With PBEsol ΔSCF on r2SCAN+rVV10 geometries, we obtain for an S atom (in COS; bonded to C) of reacted COS (inserted into a surface Si-Si bond) on Si(100)-(2×1), with one OH and one H on each dimer, and every OH on the same side of the row (coverage 0.85 per nm²) (remark: its lab check passed, but had no case like this; the surface is metastable, as it has a lower form; other products may be lower; less sure, as electrons probably drifted into a level that the hole pulls down) a S 2p3/2 binding energy (referenced to the vacuum level of the adsorbate-free surface, calibrated to one measured line) of 166.20 eV. Calculations on the band of the bend of NH bonded to two Si (one mode per cell) at the reacting site after the step N-H* + SiMe3(NMe2) → N-SiMe3* + HNMe2 on β-Si₃N₄(101̄0) with 4.5 NH₂/nm² and 4.5 NH/nm² (computational cell 1.3 nm² in area) with rev-vdW-DF2 (remark: such values missed their lab check in r2SCAN+rVV10; the product may have lower forms) yield a harmonic normal-mode frequency of 1257 cm⁻¹. Calculations on Ar migration by the interstitial mechanism in Ti (P63/mmc) (in the fastest direction, within the (001) plane, under 1 bar of Ar, as if the solution stayed dilute and no compound formed) with r2SCAN + harmonic transition-state theory (remark: not checked against measurements) yield a base-10 logarithm of the permeability in atoms per meter per second at 100 °C of -79.5, a base-10 logarithm of the permeability in atoms per meter per second at 400 °C of -36.9 and a base-10 logarithm of the permeability in atoms per meter per second at 800 °C of -17.0. Calculations on planar-constrained hexagonal h-Zn₀.₆₇Mg₀.₃₃O doped with Zr on 2.08% of cation sites and charge-balanced by 2.08% cation vacancies (0 GPa, Zn₃₀Mg₁₆ZrO₄₈ quasirandom supercell, single configuration) with DFT (LDA) (remark: not checked against measurements) yield an a lattice parameter of 3.403 angstrom and a unit-cell dimension along the c axis of 4.344 angstrom. Calculations on Mn at the coincidence interface of Ir(111) with N-terminated WC-type TaN(0001) (one solute atom per 1.02 nm², matched at 16:13 surface cells, rotated by 13.9°, TaN strained by 2.7% and 2.7%) with RPBE (remark: not checked against measurements; an idealized interface, with no sites tried inside the TaN) yield an E_seg,min (from a bulk Ir substitutional site, negative if bound) of -0.52 eV. With DFT (r2SCAN), we obtain for a Ge dangling bond (backed by three Si) with added OH near the interface of SiO2 on relaxed Si0.75Ge0.25(001) (in the Si₀.₇₅Ge₀.₂₅, 0.6 Å away from interface 2) (remark: one site in one model; the site was built around H, so may be tight; a lower structure may be missing; the passivant doesn't stay bonded at the defect; the defect moves or rebonds away from this site; its rebonding leaves an atom further out short of a bond; its depth differs with its charge; not checked against measurements) an E_bind (>0 = bound) relative to free OH•, charge -1 before and after of 2.42 eV. With HSE06 ΔSCF on r2SCAN+rVV10 geometries, we obtain for a Cl atom (bonded to 2 Hf of the surface) of reacted Si2Cl6 (split into Cl5FSi2 (with F from the slab, on Hf) and Cl (on Hf)) on HfO₂ (amorphous, 6.7 surface F per nm²) (areal coverage of 0.84 per square nanometer) (remark: its lab check passed, but had no case like this; one small patch, and a learned potential made the glass; the surface is metastable, as it has a lower form; other products may be lower) a Cl 2p3/2 binding energy (referenced to the vacuum level of the adsorbate-free surface, calibrated to one measured line) of 204.61 eV. Calculations on Mg+Zr co-substituted rocksalt Al₀.₇₅Sc₀.₂₅N (cation-site fractions: 4.17% Mg, 4.17% Zr) (0 GPa, Al₃₂Sc₁₂Zr₂Mg₂N₄₈ quasirandom supercell, single configuration) with HSE06 on r2SCAN+rVV10 geometries (remark: this method missed its lab check) yield a calculated band-gap energy (counting any defect levels) of 2.69 eV. With DFT (r2SCAN), we obtain for an O vacancy near the interface of amorphous Y2O3 on amorphous SiO2 (3.0 Å into the amorphous SiO2 from interface 1, at a site bonded to 2 Si, Fermi level at the VBM of amorphous Y2O3, against O2 molecules) (remark: one site in one model; a nearby site is lower; a lower state of another sort isn't counted; includes a wider rearrangement of the stack; not converged with the cell's size; not checked against measurements) a defect formation energy in charge state +2 of 2.48 eV. Calculations on interstitial carbon (Cᵢ) in Zn₄SeS₃ (P4̄3m) (chemically ordered alloy) with hybrid DFT (HSE06) (remark: a lower state may be missing; the host's gap may be too narrow; this method missed its lab check) yield a (+/0) CTL above the VBM of 1.18 eV, a (+/0) CTL below the CBM of 1.85 eV, a (0/−) CTL above the VBM of 2.31 eV and a (0/−) CTL below the CBM of 0.72 eV. With rev-vdW-DF2, we obtain for the band of the skeletal bend at CH bonded to two C and Hf (mixed with the skeletal bend at Hf bonded to 11 C and O; the highest in wavenumber of 3 such; 2 modes per cell) at the reacting site after the step O-H* + Hf(MeCp)2Me(OMe) → O-Hf(MeCp)2Me* + MeOH on α-cristobalite SiO2(101) with 4.9 single silanols per nm² (1.6 nm² cell) (remark: not checked against measurements; the product may have lower forms) an IR intensity per cell with the field normal to the surface of 0.5 km/mol. Calculations on the reaction Rh(C2H4)2* → Rh(C2H4)* + C2H4* on Al/Rh-terminated RhAl(110) precovered with 4.0 Al(CH3) per nm² (1.01 nm² cell) with rev-vdW-DF2 (remark: this method missed its lab check on clean surfaces' barriers) yield a difference in gas-referenced transition-state energy between the covered and clean surfaces (covered − clean) of -0.37 eV. Calculations on Mo substituting for Si at the coincidence interface of Si-terminated CoSi2(111) with N-terminated WC-type TaN(0001) (one solute atom per 0.86 nm², matched at 7:12 surface cells, rotated by 10.9°, TaN strained by -2.2% and -2.2%) with DFT (r2SCAN) (remark: this method missed its lab check; an idealized interface, with no sites tried inside the TaN; a lower structure may exist; the clean interface may be only metastable; the conductor would break within itself first; the fracture surfaces are metastable) yield an effect of solute on work of separation, per solute atom, Rice-Wang (positive = cohesion-enhancing, negative = embrittling), CoSi₂-side fracture surface carrying the solute of 0.32 eV and a solute-induced change in the work of separation per unit area, with the solute left on the CoSi₂ fracture surface of 0.06 J/m^2. Calculations on vacancy-compensated Sr-doped Pca2₁ Hf₀.₅Zr₀.₅O₂, Sr on 3.12% of cation sites and vacancies on 1.56% of O sites (film constrained in plane to the (111) net of the polar phase, biaxially strained by -1%, own lowest-energy orientation, alloy modeled by one Zr₁₆Hf₁₅SrO₆₃ SQS) with r2SCAN+rVV10 yield an effective coordination of O atoms of 3.4 and a mean bond length around O of 2.130 angstrom. With ωB97M-V/SMD//B3LYP-D4, we obtain for intermediate IM2 in the attack of HF on Si(OH)₂F-OSiH₃ (a molecular model of SiO₂) leading to Si–O cleavage in water (4 further explicit waters, etchant at 1 mol/L, associative path; at this point: adduct) a Wiberg bond order between the central Si and the leaving O of 0.37, an intrinsic atomic orbital (IAO) charge on the Si center of 1.98 e and an intrinsic atomic orbital (IAO) charge of the departing oxygen of -0.85 e. With r2SCAN+rVV10, we obtain for vacancy-compensated In-doped Pca2₁ ZrO₂, In on 6.25% of cation sites and vacancies on 1.56% of O sites (ε = -2% (biaxial), (111) film, Zr₃₀In₂O₆₃ SQS supercell, uniform P reversal, oxygen moving across the cation planes via a Pbcm structure) (remark: this method missed its lab check; real films switch at far lower fields) a forward-switching intrinsic Ec, from the steepest gradient of the energy–polarization path of 16.3 MV/cm and an Ec,int from the path's maximum slope, backward direction of 13.5 MV/cm. Calculations on Al-terminated NiAl(100) with an adsorbed I atom with rev-vdW-DF2 yield a change in zero-point energy upon adsorption of 0.01 eV, a total net Bader charge summed over the adsorbate atoms of -0.73 e, a ΔΦ (after minus before adsorption) at one adsorbate per 1.0 nm² of 0.03 eV and a maximum harmonic vibrational wavenumber of the adsorbate of 108 cm⁻¹. Calculations on gaseous Cr(CO)4(SMe2)⁻ (doublet, anion of: tetracarbonyl(dimethyl sulfide)chromium) with ωB97X-D3(BJ) yield a Hirshfeld atomic charge of Cr of 0.09 e, an algebraically smallest Hirshfeld charge of an individual carbon monoxide ligand of -0.33 e, a most positive Hirshfeld fragment charge of any coordinated CO of -0.28 e, a dimethyl sulfide ligand Hirshfeld charge of 0.11 e, a Hirshfeld atomic spin population of chromium of 0.45 and a lowest Hirshfeld spin population among the carbonyl ligands of -0.01. With HSE06 on r2SCAN geometries, we obtain for an O atom (bonded to 1 Ga and 2 Zn; 3.29 Å from the defect) at an O vacancy with one H 3.9 Å away (charge -1; as H on metal; the missing O was bonded to 4 Zn; the metals nearest to the vacant site are Zn at 1.6 Å, Zn at 1.8 Å, Zn at 1.9 Å, Zn at 2.1 Å and Zn at 2.9 Å) in amorphous Ga-Zn-O with Ga:Zn = 1:2 (remark: such values missed their lab check; a learned potential made the glass; it may ionize in a larger cell; metals trap two of the electrons, and in HSE06 such forms are almost never as stable as charge +1) a NQCC C_Q for ¹⁷O of -5.96 MHz. With HSE06//r2SCAN+rVV10, we obtain for 4H polytype SiC(112̄0), adsorbed Cl coverage 1.9 nm⁻² on the initially clean surface (periodic surface cell, 1.07 nm² in area) (remark: r2SCAN+rVV10 missed its lab check on level shifts) a vacuum potential energy step change from the unmodified surface, relative to the deep-slab potential of 0.26 eV. With r2SCAN+rVV10, we obtain for the reaction In* + 3 F* + 3 Hacnac(g) → In vacancy + In(acnac)3(g) + 3 HF(g) (acnac = 4-iminopent-2-en-2-olate) at a top In atom (originally bonded to 6 F) on InF₃(011̄2) slab (periodic surface cell, 1.17 nm² in area) (remark: this method missed its lab check on which materials etch) an overall reaction energy per removed atom of 3.86 eV. Calculations on diffusion of the pair of substitutional P and a vacancy on Co sites along the Σ5 (310)[001] symmetric tilt grain boundary in fluorite CoSi2 with DFT (r2SCAN) (remark: not checked against measurements; the defect's lowest form includes an antisite, and might come apart) yield a point-defect segregation energy from bulk CoSi₂ (negative if exothermic) of -2.96 eV. With DFT (PBEsol), we obtain for perovskite-type BaZrO₃ co-doped on the Ba sublattice with 1 La and 1 Li per 8 formula units (cell relaxed to zero stress, most favorable configuration found, in space group Pm, pseudocubic coordinate system with a ≤ b ≤ c) (remark: the same calculation in PBEsol on the r2SCAN+rVV10 structure missed its lab check) an electronic dielectric constant along a of 4.90, an electronic dielectric constant ε∞ along b of 4.88 and an ε∞ (E ∥ c) of 4.88. With harmonic transition-state theory on r2SCAN+rVV10//rev-vdW-DF2, we obtain for the reaction Cu(dmap)2* → Cu(dmap)* + dmap* on Al/Cu-terminated η2-CuAl(001) (axes b < c < a) (dmap: 1-dimethylamino-2-propoxide) (remark: the same calculation in rev-vdW-DF2 missed its lab check on barriers; the saddle has no imaginary mode on a rigid slab; it probably has a faster way to split) a log10 of the rate constant of the forward reaction in s⁻¹ at 200 °C of 6.3, a log10 of the rate constant of the forward reaction in s⁻¹ at 300 °C of 7.7, a log10 of the rate constant of the forward reaction in s⁻¹ at 400 °C of 8.7, a log10 of the reverse rate coefficient in s⁻¹ per surface site at 300 °C, for unit coverages of the reacting species of 2.5 and a log10 of the fraction of gas-phase collisions with the surface that lead to reaction at 300 °C of 0.0. Calculations on TiO2 (I41/amd) (anatase structure, in tension along [100], other stresses relaxed) with DFT (r2SCAN) (remark: past the first instability in r2SCAN) yield a transverse strain along [010] at 5% tensile strain of -1.0 %, a transverse strain along [010] at 7.5% tensile strain of -1.4 %, a transverse strain along [010] at 10% tensile strain of -1.8 %, a transverse strain along [010] at 12.5% tensile strain of -2.1 %, a transverse strain along [010] at 15% tensile strain of -2.4 % and a transverse strain along [010] at 17.5% tensile strain of -2.6 %. Calculations on germanium incorporated on the silicon sublattice (GeSi) in Ni₃Si (Pm3̄m) (chemical potentials bounded by the elemental phases or spontaneous vacancy formation, competing compounds not considered) with optB86b-vdW on r2SCAN geometries (remark: not checked against measurements) yield a dissolution energy of Ge from bulk Ge (Ni-rich) of -1.14 eV and a dissolution energy of Ge from bulk Ge (Si-rich) of 0.66 eV. With DFT (r2SCAN), we obtain for the 36 Ga atoms in amorphous In-Ga-O with In:Ga = 1:1 (defect-free, melt-quenched sample 6) (remark: not checked against measurements; a learned potential made the glass) an average initial-state chemical shift in Ga 1s binding energy for the 17 sites that are 4-fold coordinated by oxygen, referenced to the mean over all gallium sites of 0.01 eV and an average initial-state chemical shift in Ga 1s binding energy for the 17 sites that are 5-fold coordinated by oxygen, referenced to the mean over all gallium sites of -0.02 eV. Calculations on polar orthorhombic (Pca21) HfO2 with Mg on 3.12% of the cation sites and W on 3.12% of the cation sites (stress-free, one quasi-random Hf30MgWO64 cell, uniform polarization reversal with oxygen crossing the cation planes, through Pbcm) with HSE06 on r2SCAN+rVV10 geometries yield a calculated band-gap energy (at the transition state) of 3.72 eV. Calculations on the reaction Zn(C2H5)2* + WCl5* → Zn(C2H5)2Cl* + WCl4* on W(110) with rev-vdW-DF2 (remark: this method missed its lab check; only an estimate, as no saddle converged; the top lies below the separated reactants or products) yield an E_act vs. separately adsorbed reactants of 0.53 eV. Calculations on migration of the boron interstitial in WC (P6̄m2) (kick-out of C by B, highest saddle point for 3D diffusion, B coordinated by 2 C and 2 W) with DFT (r2SCAN) yield a lower vibrational energy ħω of B perpendicular to the migration path (host atoms fixed) of 83 meV and a higher vibrational energy ħω of B perpendicular to the migration path (host atoms fixed) of 155 meV. Calculations on Mo((CH₃)₃CN)2Cl₂(ads) → Mo(CH₃C(CH₂)(CH₃)N)((CH₃)₃CN)Cl₂(ads) + H(ads) on the Mo(110) surface precovered with 11.4 O atoms per nm² (slab area 1.75 × 10⁻¹⁴ cm² per cell) with harmonic transition-state theory on rev-vdW-DF2 (remark: this method missed its lab check on clean surfaces' barriers; the layer has a lower arrangement that the search missed; the barrier may be too high, as the path starts above the reactants' lowest state; the layer rearranges into a higher form than its reference, and a lower one may exist; may be too fast, as any rise to the separated fragments isn't counted) yield a log10(sr) at 300 °C, with sr the reactive sticking coefficient without blocking by the layer of -5.3. Calculations on interstitial hydrogen neighboring aluminum incorporated on the germanium sublattice (Hᵢ–Al(Ge)) in α-quartz GeO₂ (charge +1, spin 1/2, about C1 symmetry, nucleus: Ge with 4 O at 1.72 to 1.83 Å, 1.83 Å from the atom with the most spin) with r2SCAN on HSE06 geometries (remark: HSE06, which gave the structure, may spread the hole too far) yield a nuclear quadrupole coupling constant CQ of ⁷³Ge of -42.7 MHz and a net spin within the atom's Voronoi cell of -0.010 electrons.